r²SCAN predicts that Fe3MnN4 (Fmm2, no. 42) has a lattice parameter a of 5.955 Å, a cell length b of 5.955 Å, a length of lattice vector c of 8.451 Å, a ρ of 6.174 g/cc and a mean distance to the closest neighbouring atom of 1.818 Å.